Simulation summary

compound; functional; remark; 298 K activation enthalpy for the singlet channel measured from the separated-reactant asymptote [kJ/mol]
gas-phase ligand exchange Ti(CH3)2Cp2 + AlCl3 → Ti(CH3)Cp2Cl + Al(CH3)Cl2; PBE0-D3(BJ)//ωB97X-D3(BJ); "not checked against measurements; the saddle lies below the separated products"; -68.8